Computed values

BEEF-vdW gives K$_{2}$O (potassium oxide) (space group Pnma, #62) a G$_{H}$ of 10.35 GPa, a Hill Young's modulus E$_{H}$ of 26.78 GPa, a Poisson's ratio from the Hill-averaged bulk and shear moduli of 0.294, an isotropic aggregate V$_{P}$ of 3.865 km/s and a shear sound speed (polycrystalline) of 2.089 km/s.

DFT-PBEsol gives InScY$_{2}$N$_{4}$ (space group C2/m, #12) a G$_{H}$ of 108.9 GPa, a Hill Young's modulus E$_{H}$ of 271.6 GPa, a Poisson's ratio from the Hill-averaged bulk and shear moduli of 0.247, an isotropic aggregate V$_{P}$ of 7.208 km/s and a shear sound speed (polycrystalline) of 4.175 km/s.

PET-OMAD-S (machine-learned potential) predicts that PtV$_{2}$Ta$_{6}$ (space group Immm, #71) has a G$_{H}$ of 56.38 GPa, a Hill Young's modulus E$_{H}$ of 154.4 GPa, a Poisson's ratio from the Hill-averaged bulk and shear moduli of 0.369, an isotropic aggregate V$_{P}$ of 4.175 km/s, a shear sound speed (polycrystalline) of 1.902 km/s and a Debye temperature from elastic constants of 251.4 K.

PET-OMat-S (machine-learned potential) gives PtTi$_{2}$SiGe (space group I4/m, #87) a G$_{H}$ of 82.40 GPa, a Hill Young's modulus E$_{H}$ of 209.5 GPa, a highest Γ-point phonon frequency of the simulation cell of 401.4 cm-1, an energy relative to the Pmc21 ordering of 8.361 meV atom⁻¹, a Poisson's ratio from the Hill-averaged bulk and shear moduli of 0.272 and an isotropic aggregate V$_{P}$ of 5.588 km/s.

r2SCAN+D3(BJ) gives β-zirconium nitride bromide a G$_{H}$ of 25.26 GPa, a Hill Young's modulus E$_{H}$ of 65.60 GPa, an elastic stiffness c11 of 173.4 GPa, an elastic stiffness c12 of 73.04 GPa and an elastic stiffness c13 of 15.94 GPa.

MACE-MPA-0 (machine-learned potential) predicts that W$_{5}$Ti$_{4}$ (space group I4/mmm, #139) has a G$_{H}$ of 64.20 GPa, a Hill Young's modulus E$_{H}$ of 173.7 GPa, an elastic stiffness c11 of 293.9 GPa, an elastic stiffness c12 of 155.3 GPa, an elastic stiffness c13 of 138.0 GPa and an elastic stiffness c33 of 320.7 GPa.

SevenNet-l3i5 (machine-learned potential) gives In$_{7}$N$_{3}$Sb$_{2}$As$_{2}$ (space group P1, #1) a G$_{H}$ of 17.02 GPa, a Hill Young's modulus E$_{H}$ of 45.99 GPa, a Poisson's ratio from the Hill-averaged bulk and shear moduli of 0.351, an isotropic aggregate V$_{P}$ of 3.501 km/s, a shear sound speed (polycrystalline) of 1.677 km/s and a Debye temperature from elastic constants of 193.9 K.

SevenNet-0 (machine-learned potential) predicts that Pt$_{6}$MnCd$_{5}$ (space group Immm, #71) has a G$_{H}$ of 27.13 GPa, a Hill Young's modulus E$_{H}$ of 76.78 GPa, a Poisson's ratio from the Hill-averaged bulk and shear moduli of 0.415, an isotropic aggregate V$_{P}$ of 3.586 km/s, a shear sound speed (polycrystalline) of 1.368 km/s and a Debye temperature from elastic constants of 179.4 K.

PET-MAD-S 1.6 (machine-learned potential) predicts that K$_{4}$HF$_{3}$ (space group Pm$\bar{3}$m, #221) has a G$_{H}$ of 18.86 GPa, a Hill Young's modulus E$_{H}$ of 46.48 GPa, an elastic stiffness c11 of 65.64 GPa, an elastic stiffness c12 of 10.62 GPa, an elastic stiffness c44 of 14.58 GPa and a Poisson's ratio from the Hill-averaged bulk and shear moduli of 0.233.

BLYP predicts that MgNaSbCl$_{6}$ (space group P312, #149) has a G$_{H}$ of 9.69 GPa, a Hill Young's modulus E$_{H}$ of 25.75 GPa, an elastic stiffness c11 of 45.08 GPa, an elastic stiffness c12 of 24.36 GPa and an elastic stiffness c13 of 16.25 GPa.

PET-OMAD-S (machine-learned potential) predicts that Ru$_{2}$SrSe$_{6}$ (space group P$\bar{3}$1m, #162) has a G$_{H}$ of 31.04 GPa, a Hill Young's modulus E$_{H}$ of 82.25 GPa, an elastic stiffness c11 of 132.8 GPa, an elastic stiffness c12 of 88.46 GPa, an elastic stiffness c13 of 45.92 GPa and an elastic stiffness c33 of 101.0 GPa.

rVV10 predicts that RuF2Cl2 (space group Cmmm, no. 65) (remark: not the ground state) has a G$_{H}$ of 13.96 GPa, a Hill Young's modulus E$_{H}$ of 35.37 GPa, a maximum site-projected spin moment of 1.200 μ_B and a Poisson's ratio from the Hill-averaged bulk and shear moduli of 0.267.

PET-OMat-S (machine-learned potential) gives IrMoNb$_{2}$ (space group Fm$\bar{3}$m, #225) a G$_{H}$ of 78.77 GPa, a Hill Young's modulus E$_{H}$ of 212.0 GPa, an elastic stiffness c11 of 330.8 GPa, an elastic stiffness c12 of 177.4 GPa, an elastic stiffness c44 of 80.19 GPa and a Poisson's ratio from the Hill-averaged bulk and shear moduli of 0.345.

PET-MAD-S 1.6 (machine-learned potential) gives ScCaNaF$_{6}$ (space group P3, #143) a G$_{H}$ of 50.52 GPa, a Hill Young's modulus E$_{H}$ of 127.7 GPa, an elastic stiffness c11 of 166.9 GPa, an elastic stiffness c12 of 60.17 GPa, an elastic stiffness c13 of 61.83 GPa and an elastic stiffness c33 of 118.9 GPa.

PET-OMat-S (machine-learned potential) predicts that La5P4Sb (space group Immm) has a G$_{H}$ of 36.49 GPa, a Hill Young's modulus E$_{H}$ of 92.21 GPa, a Poisson's ratio from the Hill-averaged bulk and shear moduli of 0.264, an isotropic aggregate V$_{P}$ of 4.604 km/s, a shear sound speed (polycrystalline) of 2.609 km/s and a Debye temperature from elastic constants of 280.7 K.

PET-OMat-S (machine-learned potential) predicts that PbTi$_{3}$ (space group Cmcm, #63) has a G$_{H}$ of 23.41 GPa, a Hill Young's modulus E$_{H}$ of 65.30 GPa, a Poisson's ratio from the Hill-averaged bulk and shear moduli of 0.394, an isotropic aggregate V$_{P}$ of 4.149 km/s, a shear sound speed (polycrystalline) of 1.732 km/s and a Debye temperature from elastic constants of 219.9 K.